HSE06 on r2SCAN geometries predicts that a Zn atom (neighbours O at 1.92, 1.93 and 2.06 Å; H at 1.65 Å; nearest metal Zn at 2.92 Å; 1.65 Å from the defect) at interstitial H (charge -1; as H on metal; nearest metals Zn at 1.6 Å, Ga at 1.8 Å, Ga at 2.6 Å, Ga at 3.2 Å and In at 3.2 Å) in amorphous InGaZnO_x (In/Ga/Zn molar ratio 1/2/1) (remark: such values missed their lab check; a learned potential made the glass; usually not the lowest form at this charge; includes a lasting rearrangement of the glass) has a ⁶⁷Zn quadrupole coupling C_Q (eQV_zz/h) of 28.8 MHz and an asymmetry parameter of the nuclear quadrupole interaction of 0.64. GGA-PBEsol gives Si-site Ru at the (011) twin boundary in NiSi (MnP structure type) (areal solute density 1/0.66 nm⁻²) (remark: not checked against measurements) a ΔE_seg for the lowest-energy segregation site, bulk NiSi substitutional reference (negative = attractive) of -0.15 eV. rev-vdW-DF2//r2SCAN+rVV10 predicts that the reaction N(g) → N(surface) on initially bare Mo(211), after adsorbing 16.5 N per nm² (0.97 nm² cell) (remark: r2SCAN+rVV10 missed its lab check; a rebuilt layer, which a real surface needn't reach; its electronic state is in doubt; r2SCAN+rVV10's magnetism here may be an artefact) has a mean energy of reaction for building up this coverage from zero of -6.45 eV. PBEsol ΔSCF on r2SCAN+rVV10 geometries gives a C atom (bonded to H, 2 C and Y; one of 12 alike) of intact adsorbed Y(EtCp)3 on silanol-terminated SiO₂ (α-cristobalite, (101) face) with 4.9 single ≡Si–OH sites per nm² (coverage = 0.61/nm2) (remark: its lab check passed, but had no case like this) a binding energy E_b of the carbon 1s level with respect to the vacuum level of the surface without adsorbates (calibrated to one measured line) of 288.98 eV. r2SCAN+rVV10 gives a surface Hf atom (bonded to 6 O, and to Cl of the adsorbate; 1.9 Å below the adsorbate-free surface's top heavy atom; one of 2 alike) beside intact adsorbed PCl3 on OH-terminated m-HfO₂(1̄11) (terminal OH: 2.3 nm⁻², bridging OH: 2.3 nm⁻²) (coverage = 0.76/nm2) (remark: at best metastable, as a reacted form is lower) a minimum bond distance r_min(Hf–O) of 1.99 angstrom, a max. Hf-O bond distance of 2.25 angstrom and a bond length between surface Hf and adsorbate Cl of 2.94 angstrom. binary-encounter-Bethe (BEB) theory on Hartree-Fock orbitals with an ωB97M-V threshold gives gaseous GaMe(CF3) (name: methyl(trifluoromethyl)gallium) (remark: this method missed its lab check) a maximum total electron ionization cross section σ_max of 9.89 Å². G0W0@ωB97X-D3(BJ)//ωB97X-D3(BJ) gives gaseous GaMe(NMe2)2 (name: bis(dimethylamido)(methyl)gallium) an E_B of occupied level 1 (numbered from the HOMO, degenerate levels grouped) of 7.8 eV. LAK on r2SCAN geometries gives Zn2SnO4 (P4122) with Mo on 6.25% of the Zn sites (1.5×10²¹ cm⁻³) (periodic array of neutral dopants, site beside 6 O, at the undoped r2SCAN lattice, no spin-orbit coupling) (remark: not checked against measurements) a computed majority-channel Mo d gap-level centroid, E − E_VBM of 1.77 eV, a computed majority-spin in-gap Mo d level, bottom relative to E_VBM of 1.58 eV, a computed upper edge of the majority-spin molybdenum d level in the band gap above the valence-band maximum of 1.91 eV, a filling fraction of the majority-spin Mo d state in the bandgap of 100 % and a fraction on Mo of the majority-spin Mo d level in the gap of 78 %. RPBE on r2SCAN geometries predicts that a La-for-Al substitution (La_{Al}) in Mo₃Al in Pm3̄n (remark: not checked against measurements) has a dissolution energy of La with elemental bulk La and Al as reference states of 5.29 eV. r2SCAN+rVV10 gives the reaction N-TaCl4* + NH2 → N-TaCl3(NH2)* + Cl (ligand's substitution by a radical; following N-H* + TaCl5 → N-TaCl4* + HCl; the grafted Ta is bonded to one N of the surface) on θ-TaN(0001), with a full layer of NH in the places of the next N (0.89 nm² slab cell) (remark: not checked against measurements; its electronic state is in doubt) a binding energy before reaction (negative if bound) of -1.10 eV, a ΔE_rxn from the separated reactants to the separated products of 0.45 eV, a reaction energy from separated reactants to adsorbed products, before desorption of -1.74 eV and a product desorption energy of 2.19 eV. r2SCAN+rVV10 predicts that a free-standing (111) film of 5 cation layers cut from non-polar orthorhombic (Pbcn) Hf0.5Zr0.5O2 (indexed on a 4.9 × 5.7 × 5.2 Å cell, Hf and Zr in alternate planes, with 2 × (O replaced by 2 F) on each face per 48 Å² cell) (remark: not checked against measurements) has an average metal–oxygen bond distance for O bonded to 3 cations on the side with the lower vacuum level of 2.11 angstrom and an average QTAIM atomic charge of O coordinated to 3 cations at the surface with the lower vacuum level of -1.34 e. r2SCAN+rVV10 on rescaled r2SCAN geometries predicts that an interstitial C atom (Cᵢ) in TaB₂ in P6/mmm (alternative low-energy site, C coordinated by 2 B, 1.03 Å from the nearest ideal B position) (remark: not checked against measurements; the real crystal is probably full of vacancies, unlike this ideal one) has an energy above the r2SCAN most stable configuration, 2-fold B-coordinated C with host B shifted from its lattice positions, ZPE not included of 0.18 eV. GGA-PBEsol predicts that the band of the bend of NH bonded to two Si (one mode per cell) at the reacting site after the step N-H* + SiPh(OMe)3 → N-SiPh(OMe)2* + MeOH on β-Si3N4(0001) with 6.0 NH2 and 6.0 NH per nm² (1.5 nm² cell) (remark: not checked against measurements; the product may have lower forms) has an infrared intensity per cell for polarization perpendicular to the surface of 94 km/mol. r2SCAN+rVV10 gives a polar o-phase (Pca21) Hf₀.₅Zr₀.₅O₂ (111) layer between two grounded Pt (111) contacts (6 cation planes thick, ordered alloy, fcc Pt strained to fit the film, abrupt single-domain model, polarization counted from cubic fluorite, with W in place of all the outermost cations and 1 O added for each outermost cation at its top interface, polarized toward the top interface) (remark: not checked against measurements; the film became distorted at an interface) a mean out-of-plane polar cation–anion off-centring in the bulk material of 0.17 angstrom. r²SCAN gives N3≡Si• + NH₂ near the polar-face Si₃N₄/GaN interface (interface 2, GaN (0001̄) (N face)/amorphous Si₃N₄, d = 1.0 Å into the Si₃N₄) (remark: one site in one model; one charge is only metastable; the glass itself may hold the carrier; a lower structure may be missing; the carrier is trapped on other atoms nearby; the same calculation in HSE06 missed its lab check) an E(+1/0) − E_V, with E_V of GaN of 0.34 eV. HSE06 ΔSCF on r2SCAN+rVV10 geometries gives a C atom (in C2H6GaO; bonded to 2 H, C and Ga) of the adsorbed product of the step O-GaEt2* + H2O → O-GaEt(OH)* + C2H6 (earlier: GaEt3 binds at O-H and loses Et as C2H6) on hydroxylated bixbyite In₂O₃(111) surface with 3.4 bridging OH groups per nm² (coverage = 0.56/nm2) (remark: its lab check passed, but had no case like this; the product may have lower forms) a binding energy E_b of the carbon 1s level with respect to the vacuum level of the surface without adsorbates (calibrated to one measured line) of 288.45 eV. TASK predicts that a regular N atom (as a self-trapping site) near the interface of SiO2 on Si3N4 (3.1 Å deep in the a-Si₃N₄ layer measured from interface 1, bonded to 3 Si) (remark: one site in one model; shallow levels aren't counted) has an equilibrium trap charge state with E_F at E_v of a-Si₃N₄ of 0.00 e and a q at E_F = E_CBM of amorphous Si₃N₄ of -2 e. ωB97M-V/SMD//B3LYP-D4 predicts that the second intermediate (Int2) for HF₂⁻ attack on GaF₂(H₂O)-NHGa(OH)₂(H₂O) (a cluster representing GaN) leading to Ga–N bond rupture in water (3 further explicit waters, etchant at 1 mol/L, a path on which the metal first binds the new group; at this point: with the bond whole and a new group other than water on the metal) has a Ga-N Wiberg bond order (bond to the leaving group) of 0.49, an intrinsic atomic orbital partial charge on the central gallium atom of 1.42 e and a net atomic charge of the leaving N from IAO population analysis of -0.95 e. one-shot HSE06 on r2SCAN+rVV10 orbitals and geometries predicts that the 6-cation-layer unsupported (101) slab of anatase TiO₂ (space group I41/amd) (2×1 cell with bare faces: 1 Ba substituted for Ti, 1 V_O, 39 Å² cell, dopant layer = 2nd cation layer from the surface) (remark: not checked against measurements; one-shot gaps come out too wide in this compound; the k-mesh can miss a band edge) has an EA (surface nearest the dopants) of 4.47 eV, a far-side electron affinity of 4.19 eV and a computed band gap (counting any surface states) of 4.19 eV. r2SCAN+rVV10 predicts that the reaction OH* + EtOH → OEt* + H2O (surface group's replacement) on hexagonal wurtzite ZnO(0001) surface hydroxylated with 5.6 bridge-bonded OH per nm² (1.08 nm² slab cell) (remark: the polar slab has an unscreened field; the saddle covers only a later part of the step) has a length of the longest of 3 scissile Zn–O bonds in the TS geometry of 3.95 angstrom and a minimum possible magnitude of the imaginary frequency at the saddle point of 64 cm⁻¹. optB88-vdW//rev-vdW-DF2 gives the reaction Co(EtCp)* → Co* + (EtCp)* on Co/Si-terminated CoSi2(110) (remark: the same calculation in rev-vdW-DF2 missed its lab check) an E_a from the adsorbed reactant of 0.48 eV. RPBE predicts that Ti diffusion along the (10-12)[1-210] symmetric tilt grain boundary in hcp Ru (remark: the same calculation in r2SCAN missed its lab check) has an activation energy for migration of the Ti–vacancy pair on Ru sites along [12̄10] of 2.10 eV, an activation energy for migration of the Ti–vacancy pair on Ru sites along [101̄1̄] of 2.53 eV and a Ti interstitial(cy) migration barrier along [12̄10] of 0.70 eV. r²SCAN predicts that an In atom (bonded to 5 O; 3.99 Å from the defect) (the higher in coupling of 2 such) at an O vacancy with one H 2.2 Å away (charge -1; as H on metal; the missing O was bonded to 1 In, 1 Ga and 2 Zn; the metals nearest to the vacant site are Zn at 1.4 Å, Ga at 1.5 Å, Zn at 2.0 Å, In at 2.4 Å and Zn at 3.4 Å) in amorphous In-Ga-Zn oxide (In:Ga:Zn = 4:2:3) (remark: such values missed their lab check, which had only other elements; a learned potential made the glass; it may ionize in a larger cell; metals trap two of the electrons, and in HSE06 such forms are almost never as stable as charge +1) has a ¹¹⁵In nuclear quadrupole coupling constant (C_Q) of 267 MHz and an asymmetry parameter of the nuclear quadrupole interaction of 0.60. r²SCAN predicts that a Zn atom (bonded to 4 O; 2.44 Å from the defect) at interstitial H (charge -1; as a hydroxyl; nearest metals Zn at 2.4 Å, Zn at 2.4 Å, In at 2.6 Å, Zn at 2.7 Å and In at 2.9 Å) in amorphous indium zinc oxide with an atomic In:Zn ratio of 1:5 (remark: not checked against measurements; a learned potential made the glass; it may ionize in a larger cell; metals trap two of the electrons, and in HSE06 such forms are almost never as stable as charge +1; without the cell's charged background, about 0.2 eV higher per unit of positive charge; with the core hole its sign may differ) has a Zn 1s BE shift (initial state only) vs. mean Zn BE of the defect-free film of -0.17 eV and an initial-state contribution to the Zn 1s binding energy shift, referenced to the same atom with no defect present of 0.12 eV. B3LYP-D4/C-PCM predicts that the first transition state in the aqueous cleavage of the Si-Si bond of SiH(OH)-Si on an edge of a ten-atom cage cut from silicon and capped with H, as on a (100) face (a cluster model of silicon) by HF with H3O⁺ (3 further explicit waters, etchant at 1 mol/L, its parts already together, associative path; at this point: Si-F forms and H transfer) has a Si-Si bond distance (bond to the leaving group) of 2.420 angstrom, a magnitude of the imaginary vibrational frequency of 180 cm⁻¹, a forming Si–F bond distance of 2.092 angstrom and a ∠(forming bond, bond to LG) of 173 degrees. transition-state theory with Eckart tunneling on r2SCAN-D4//ωB97X-D3(BJ) predicts that gas-phase silyl group transfer between MoO₂I₂ and SiH₂Cl₂ producing MoO₂(SiHCl₂)I and HI (remark: not checked against measurements) has a log10 k_HPL at 100 °C (k in cm³/molecule/s) of -36.7, a log10 k_HPL at 200 °C (k in cm³/molecule/s) of -32.1, a log10 k_HPL at 300 °C (k in cm³/molecule/s) of -29.0 and a log10 k_HPL at 400 °C (k in cm³/molecule/s) of -26.9. r²SCAN gives a single interstitial Ir atom in a-MgSiO₃ (in charge state +1, mean value across supercells) (remark: not checked against measurements; a learned potential made the glass) an E_m (10 Å, from lowest-energy site) of 2.65 eV. PBEsol on r2SCAN+rVV10 geometries gives a short-circuited Mo(110)/wurtzite Al₀.₆₇Sc₀.₃₃N(0001)/Mo(110) capacitor (8 cation planes thick, ordered alloy with zigzag chains of the rarer cation, bcc Mo strained to fit the film, abrupt single-domain model, with 1 N removed and 1 O added for each outermost cation at its top interface) (remark: not checked against measurements; such voltages were far off in lab checks, mostly with the wrong sign) a built-in potential at zero displacement field (top minus bottom electron barrier) of -0.20 V. DD-r2SCAN predicts that a Be-for-Ga substitution paired with a Ti-for-Ga substitution (Be_{Ga}–Ti_{Ga}) in monoclinic Ga₂O₃ (lowest-energy structure taken separately for each charge) (remark: not checked against measurements) has a relaxation volume for q = -1, E_F at the VBM of -3.3 Å^3 and a relaxation volume of the defect with charge -1, electron chemical potential at the CBM of -10.5 Å^3. HSE gives a Co-for-La substitution (Co_{La}) in hexagonal La₂O₃ in P3̄m1 (charge -1, spin 3/2, about C3v symmetry, nucleus: O with 5 La at 2.41 to 2.82 Å, 3.55 Å from the atom with the most spin, mean of 3 alike) a ¹⁷O principal hyperfine coupling constant (smallest in magnitude) of 0.08 MHz, an intermediate-magnitude principal value of the ¹⁷O hyperfine tensor of 0.10 MHz, a principal component of A(¹⁷O) with the largest absolute value of -0.92 MHz and an A_iso^core(¹⁷O) of 0.11 MHz. HSE06 on r2SCAN geometries predicts that a Zn atom (bonded to 2 O and 2 H; to 3 O without the defect; 1.55 Å from the defect) at an O vacancy holding two H (charge 0; as two H on metals; the missing O was bonded to 4 Zn; nearest metals Zn at 1.6 Å, Zn at 1.8 Å, Zn at 2.3 Å, Zn at 2.6 Å and Zn at 3.4 Å) in amorphous Ga-Zn oxide (Ga:Zn = 1:2) (remark: such values missed their lab check; a learned potential made the glass; the sign means little, as η is near 1) has a ⁶⁷Zn quadrupole coupling C_Q (eQV_zz/h) of 15.5 MHz. LAK on r2SCAN geometries predicts that S-doped In₂O₃ (Ia-3, 9.5×10²⁰ cm⁻³, 2.08% of O sites substituted) (neutral dopants in a periodic supercell, undoped r2SCAN lattice parameters, without SOC) (remark: not checked against measurements) has a host-band free-carrier density normalised to the dopant density of 0.00.